Simulation summary

Compound & Symmetry & System & Method & Remark & Result \\
\hline
(OH + H)/Ge(100)-(2×1) with one pair on every dimer and all pairs oriented alike along the row & - & band of the Hf-N stretch of N bonded to two C and Hf (mixed with the skeletal bend at CH2 bonded to C and N; the 3rd highest in wavenumber of 3 such; one mode per cell) at the reacting site after the step O-H* + Hf(NEtMe)4 → O-Hf(NEtMe)3* + HNEtMe, simulation cell of 1.3 nm² & GGA-PBEsol & not checked against measurements; the product may have lower forms; rough, from few k-points & integrated IR absorption intensity per cell, summed over both in-plane polarisations 48 km/mol \\
amorphous Si$_{3}$N$_{4}$ with surface densities of 4.3 NH$_{2}$ and 4.3 NH per nm² & - & HfCl4 adsorbed on a full inhibitor layer of CF3COOH (bound by CF3COOH + NH2* → C2O2F3* + NH3; 3.4 per nm²), less one molecule per cell,, supercell area of 1.16 nm² & HSE06-D3(BJ)//r2SCAN+rVV10 & not checked against measurements; one patch of a glass that a learned potential made; the slab has a lower form & adsorption energy for molecular (undissociated) adsorption, negative if favourable -1.05 eV \\
Cl substituting for Ti at the coincidence interface of C54 TiSi2(001) with bcc Ta(110) & - & most stable site, one solute atom per 1.18 nm², matched at 6:15 surface cells, rotated by 10.7°, Ta strained by 1.6% and 0.2%, with a the shortest axis and c the longest & r2SCAN meta-GGA & an idealized interface, with no sites tried inside the Ta & shortest Cl-Ta distance from the solute 2.42 Å; shortest Cl-Si distance from the solute 2.92 Å; shortest Cl-Ti distance from the solute 3.17 Å; net Bader charge of the Cl solute -0.81 e; Voronoi volume of the Cl solute 17.9 Å³ \\
thermal ALD of Rh on Rh(111) using Rh(hfac)(CO)$_{2}$ followed by H$_{2}$ & - & doses: 10 Pa for 2 s then 100 Pa for 10 s, with 5 s purges, hfac: hexafluoroacetylacetonate & a mean-field microkinetic model on RPBE//rev-vdW-DF2 (worse than guessing on published processes) & this model missed its lab check; the model has no sink for the precursor's carbon, so any that stays limits growth; no growth of Rh; that may be false, as this functional puts deposition too far uphill & net Rh gain per ALD cycle at a substrate temperature of 100 °C 0.00 atoms/nm² \\
Aurivillius-phase strontium bismuth tantalate & Cmc2$_{1}$ & substitutional niobium on the bismuth site & r2SCAN with HSE06 band edges + a polaron self-interaction correction & - & zero-phonon line (ZPL) for hole capture at q = +1 3.32 eV; reorganisation energy λ for hole capture by a centre of charge +1 0.89 eV; average vibrational quantum for hole capture by a center of charge +1 69 meV; lower-bound Huang-Rhys factor for capture of a hole by the defect with charge +1 13.0; classical NMP hole-capture barrier (initial charge state +1) 1.65 eV; photoluminescence linewidth at room temperature for recombination of a valence-band hole with the defect in charge state +1 0.63 eV \\
CH3O adsorbed on Mo(110) precovered with 2.7 CH2CHCH2 per nm² & - & 1.12 nm² cell & r2SCAN+rVV10//rev-vdW-DF2 & the same calculation in rev-vdW-DF2 missed its lab check on clean surfaces & formation energy E$_{f}$ with respect to gaseous CH$_{4}$, H$_{2}$O and H$_{2}$ -0.37 eV; shift in adsorption energy vs. the clean surface (positive if weaker) 0.19 eV \\
fourth transition state in the aqueous cleavage of the Si-O bond of Si(OSiH3)2(OH)-OSiH3 (a cluster model of SiO2) by water (helped by H2PO4⁻) & - & 3 further explicit waters, etchant at 1 mol/L, associative path; at this point: Si-O breaks & ωB97M-V/SMD//B3LYP-D4 & - & Si-O Wiberg bond order (bond to the leaving group) 0.21; IAO-derived charge of the silicon center 1.89 e; leaving-oxygen IAO charge -0.87 e \\
NHN(ads) → N$_{2}$(ads) + H(ads) on the Ni(111) surface & - & - & harmonic transition-state theory on RPBE//rev-vdW-DF2 & - & log10(k$_{f}$/s⁻¹) at 200 °C 5.7; log10(k$_{f}$/s⁻¹) at 300 °C 7.0; log10(k$_{f}$/s⁻¹) at 400 °C 7.9; log10 of the reverse rate constant in s⁻¹ at 300 °C, per site at unit coverages -5.2 \\
beta-NbPd3 & Pmmn & r2SCAN structure, axes c < a < b & LAK + Boltzmann transport with a constant mean free path & not checked against measurements & orbital MR (B ⊥ I, Bλ = 100 T nm, three-axis average) 1.6 %; orbital MR (B ⊥ I, Bλ = 1000 T nm, three-axis average) 55 %; three-axis-averaged longitudinal orbital magnetoresistance at Bλ = 100 T·nm 0.48 %; three-axis-averaged longitudinal orbital magnetoresistance at Bλ = 1000 T·nm 8.5 % \\
amorphous SiOCN with 11 at.% H (Si$_{40}$O$_{40}$N$_{18}$C$_{10}$H$_{14}$ model) & - & reaction Si-N + HCl → Si-Cl + H-N of one molecule with one Si-N bond, at one 1.74 Å bond picked as typical, with the attacked Si bonded to 3 O and 1 N, and the leaving N to 1 H and 2 Si at angles of 107° and 139° to the bond, with the molecule beside it, before it reacts & r2SCAN+rVV10 & the glass is a bond-switching model & separation between the Si under attack and the departing N 1.74 Å; Si–Cl_mol distance at the attacked Si 3.95 Å; distance between the attacking molecule's chlorine and the transferring hydrogen 1.30 Å; distance of the transferred hydrogen atom from the leaving nitrogen atom 4.20 Å \\
CF + Br⁻ channel of DEA to gaseous CFBr & - & - & PBE0-D3(BJ)//ωB97X-D3(BJ) & not checked against measurements & minimum energy thermochemically required for the reaction at 0 K -0.50 eV \\
single gas-phase pair of neutral F and Kr atoms & - & lowest electronic state identified & scalar-relativistic r2SCAN & - & highest occupied one-electron energy level at an internuclear separation of 1 Å -2.69 eV; highest occupied one-electron energy level at an internuclear separation of 1.1 Å -2.65 eV; highest occupied one-electron energy level at an internuclear separation of 1.2 Å -2.69 eV; highest occupied one-electron energy level at an internuclear separation of 1.3 Å -2.89 eV; highest occupied one-electron energy level at an internuclear separation of 1.4 Å -3.41 eV; highest occupied one-electron energy level at an internuclear separation of 1.5 Å -4.18 eV \\
bare W(110) surface & - & reaction HfCp2Me2 → C12H15Hf* + H* (by C-H scission; HfCp2Me2 = bis(cyclopentadienyl)dimethylhafnium), 1.13 nm² surface unit cell, gas-phase pressure of 10 Pa & transition-state theory on optB88-vdW//r2SCAN+rVV10 & r2SCAN+rVV10 missed its lab check on sticking probabilities; a higher saddle may lie on the way; a lower path may exist; other bonds change too; with estimated vibrations & log10 of the rate constant of the reverse reaction in s⁻¹ at 250 °C -13.9 \\
amorphous indium gallium zinc oxide with an atomic ratio of In:Ga:Zn = 10:1:1 & - & O atom (bonded to 3 In; 2.82 Å from the defect) at interstitial H (charge -1; as H on metal; nearest metals In at 1.9 Å, In at 2.2 Å, In at 2.5 Å, In at 3.4 Å and In at 3.6 Å) & HSE06 on r2SCAN geometries & such values missed their lab check; a learned potential made the glass; usually not the lowest form at this charge; includes a lasting rearrangement of the glass & ¹⁷O C_Q 5.61 MHz \\
SiMe2Cl2 adsorbed on bare Ir(111) & - & molecularly adsorbed at 0.98 per nm² & r2SCAN+rVV10 & this method missed its lab check; at best metastable, as a reacted form is lower in r2SCAN+rVV10 & adsorption energy (negative if bound) -0.71 eV \\
wet-etch step in which aqueous F⁻ breaks the Ge-Si bond of the SiGe cluster model GeH(GeH$_{3}$)$_{2}$-SiH$_{3}$ & - & with 3 extra explicit water molecules and 1 M etchant, via a direct route with no adduct, other than the lowest route identified & ωB97M-V/SMD//B3LYP-D4 & this method missed its lab check; rough, as a constrained structure stands in for a saddle; ωB97M-V's barriers for Ge and SiGe are far above those from measured etch rates & ΔG‡(25 °C, largest rise from reactants or any earlier minimum) 182.0 kJ mol⁻¹ \\
single gas-phase pair of neutral Na and Au atoms & - & lowest electronic state found, unrestricted calculation & scalar-relativistic r2SCAN & - & N↑ − N↓ at 0.6 Å separation 2; N↑ − N↓ at 0.7 Å separation 2; N↑ − N↓ at 0.8 Å separation 2; N↑ − N↓ at 0.9 Å separation 2; N↑ − N↓ at 1 Å separation 2; N↑ − N↓ at 1.1 Å separation 2 \\
the gas-phase dissociation AlOI⁺ → AlI⁺ + O & - & - & ωB97M-V//ωB97X-D3(BJ) & not checked against measurements & ΔE$_{diss}$(0 K) 3.58 eV \\
gas-phase reaction SiMe3Cl + H2O → SiMe3(OH) + HCl & - & - & PBE0-D3(BJ) & - & modulus of the imaginary harmonic frequency of the transition structure 161 cm^-1; O···H separation in the TS structure for the bond undergoing scission 0.987 Å; Si···Cl separation in the TS structure for the bond undergoing scission 2.419 Å; R$_{TS}$(Cl-H) for bond formation 1.999 Å; R$_{TS}$(Si-O) for bond formation 2.016 Å \\
surface-bound SiHBr on silicon-terminated Mo$_{3}$Si(110) & - & - & r2SCAN+rVV10//rev-vdW-DF2 & the same calculation in rev-vdW-DF2 missed its lab check; some starts fell apart, so it may be short-lived & formation energy E$_{f}$ with respect to gaseous SiH$_{4}$, HBr and H$_{2}$ -1.91 eV \\
m-hafnium oxide & - & complex of substitutional tin on the hafnium site and a vacant oxygen site, 3-fold Hf-coordinated O site, mean distance 2.08 Å, total magnetic moment 1 μB for q = -1 and 0 μB for q = -2 & HSE06 hybrid DFT & such barriers missed their lab check, and real ones can be far lower & classical electron capture barrier at charge -1 from the configuration coordinate diagram 0.00 eV; E$_{b}$ (Marcus), electron capture, q = -1 0.00 eV \\
thermal ALD of WSi$_{2}$ on Si-terminated tetragonal WSi$_{2}$(112) using WCl$_{5}$ and then Si$_{3}$H$_{8}$ & - & doses: 10 Pa for 2 s then 100 Pa for 10 s, with 5 s purges & a mean-field microkinetic model on optB88-vdW//rev-vdW-DF2 (worse than guessing on published processes) & this model missed its lab check; some by-products' volatility is assumed; saturation is unsure, as dense layers rebuild the surface; a dose's limit may be the assumed depth at some temperatures & lowest deposition temperature within the ALD window, scanned from 50 to 400 °C 250 °C; high-temperature end of the ALD window for a scan from 50 to 400 °C 400 °C \\
the reaction Ru(Me-amd)(CO)* → Ru(Me-amd)* + CO* on Al-terminated RuAl(100) & - & Me-amd: N,N'-dimethylacetamidinate & harmonic transition-state theory on r2SCAN+rVV10//rev-vdW-DF2 & the same calculation in rev-vdW-DF2 missed its lab check on barriers & log10(k$_{f}$/s⁻¹) at 200 °C -10.9; log10(k$_{f}$/s⁻¹) at 300 °C -6.4; log10(k$_{f}$/s⁻¹) at 400 °C -3.2; log10 of the reverse rate constant in s⁻¹ at 300 °C, per site at unit coverages 12.5 \\
diamond cubic silicon & - & divacancy (V2), total magnetic moment 1 μB for q = +1 and 0 μB for q = 0 & HSE06 hybrid DFT & may be a broken-symmetry spin state; such energies were too low in their lab check & vertical emission energy for radiative capture of an electron by the defect in charge state +1 0.83 eV; vertical photoionization energy for electron emission from charge state 0 1.05 eV; vertical transition energy for radiative hole capture, initial charge state 0 0.09 eV; vertical optical transition energy for hole ionization at q = +1 0.31 eV \\
gas-phase dissociative electron attachment e⁻ + SeCl(NMe2) → Se(NMe2)⁻ + Cl & - & - & B2GP-PLYP-D3(BJ)//ωB97X-D3(BJ) & not checked against measurements & minimum energy thermochemically required for the reaction at 0 K 1.12 eV \\
4H-silicon carbide & - & substitutional indium on the carbon site, 4H, hexagonal C site, charge state -1 & r2SCAN + T-matrix & not checked against measurements; the defect's scattering is probably a little low; a weak resonance can come from the cell's size & resonant frequency of phonon–defect scattering 3.7 THz \\
amorphous Ga2O3 & - & O atom (bonded to 3 Ga; 3.50 Å from the defect) at interstitial H (charge -1; as a hydroxyl; nearest metals Ga at 2.4 Å, Ga at 2.4 Å, Ga at 2.8 Å, Ga at 3.0 Å and Ga at 3.3 Å) & LAK on r2SCAN geometries & such values missed their lab check; a learned potential made the glass; metals trap two of the electrons, and in HSE06 such forms are almost never as stable as charge +1; includes a lasting rearrangement of the glass & ¹⁷O C_Q 5.21 MHz \\
Al3 N4 Y1 & Cm & substitutional copper on the aluminum site, ordered alloy, Wyckoff position 2a, coordinated by 4 N at an average distance of 1.96 Å & r2SCAN with HSE06 band edges & less sure for a partly filled d or f shell; the host's gap may be too narrow; this method missed its lab check & trap level E$_{t}$ − E$_{v}$ (+3/0) 0.75 eV; trap depth E$_{c}$ − E$_{t}$ (+3/0) 2.96 eV; acceptor ionization energy (0/−1) 1.10 eV; trap depth E$_{c}$ − E$_{t}$ (0/−1) 2.61 eV; trap level E$_{t}$ − E$_{v}$ (−1/−2) 2.29 eV; trap depth E$_{c}$ − E$_{t}$ (−1/−2) 1.42 eV \\
a-InGaO (In:Ga = 1:5) & - & O atom (bonded to 3 Ga; 3.36 Å from the defect) at an O vacancy (charge 0; the missing O was bonded to 3 Ga; nearest metals Ga at 1.4 Å, Ga at 1.5 Å, Ga at 2.3 Å, Ga at 2.7 Å and Ga at 3.4 Å) & r2SCAN meta-GGA & such values missed their lab check; a learned potential made the glass; includes a lasting rearrangement of the glass; the sign means little, as η is near 1 & ¹⁷O C_Q 5.29 MHz; EFG tensor asymmetry 0.95 \\
amorphous phase of Zr$_{2}$Al$_{2}$O$_{7}$ & - & reaction Al-O + H2O → Al-OH + H-O of one molecule with one Al-O bond, single representative site, bond length 2.08 Å, nearest neighbors 5 O for the attacked Al and 2 Al and 2 Zr for the leaving O, whose other bonds lie at 91°, 94° and 109° to the breaking bond & rev-vdW-DF2 on r2SCAN+rVV10 geometries & the same calculation in r2SCAN+rVV10 missed its lab check on reaction energies; a learned potential made the glass; other bonds change too; the search is unsure in glasses with a metal & E(product) − E(empty glass) − E(free molecule) 0.83 eV \\
platinum & Fm-3m & substitutional cadmium dopant & RPBE & the same calculation in PBEsol missed its lab check & isotropic elastic dipole (positive for lattice expansion) 4.8 eV \\
single gas-phase pair of neutral N and Ca atoms & - & lowest-lying state found, measured from the free-atom dissociation limit & scalar-relativistic PBE0 & not checked against measurements & pair potential V(r) at r = 1.5 Å 0.417 eV; pair potential V(r) at r = 1.6 Å -0.583 eV; pair potential V(r) at r = 1.8 Å -1.354 eV \\